Computed values

| compound | space group | system | method | remark | result |
|---|---|---|---|---|---|
| alpha-Al2O3 | R-3c | C on Al's site next to Cl on O's site, in its lowest form at each charge | DD-r2SCAN | the supercell may bias an open shell's anisotropy; not checked against measurements | lowest principal value of the elastic dipole (positive if it expands the crystal) (charge +1, Fermi level at the valence band top) 8.5 eV; middle principal value of the elastic dipole (positive if it expands the crystal) (charge +1, Fermi level at the valence band top) 21.4 eV; highest principal value of the elastic dipole (positive if it expands the crystal) (charge +1, Fermi level at the valence band top) 23.4 eV |
| wurtzite GaN | P6₃mc | As_N-Fe_Ga associate, ground-state structure at each charge state q | r2SCAN | not checked against measurements | lowest principal value of the elastic dipole (positive if it expands the crystal) (charge -1, Fermi level at the valence band top) 21.2 eV; middle principal value of the elastic dipole (positive if it expands the crystal) (charge -1, Fermi level at the valence band top) 22.4 eV; highest principal value of the elastic dipole (positive if it expands the crystal) (charge -1, Fermi level at the valence band top) 22.9 eV |
| m-HfO₂ | - | F_O-S_O associate, ground-state structure at each charge state q | DD-r2SCAN | not checked against measurements | lowest principal value of the elastic dipole (positive if it expands the crystal) (charge +1, Fermi level at the valence band top) -3.0 eV; middle principal value of the elastic dipole (positive if it expands the crystal) (charge +1, Fermi level at the valence band top) 9.0 eV; highest principal value of the elastic dipole (positive if it expands the crystal) (charge +1, Fermi level at the valence band top) 20.2 eV |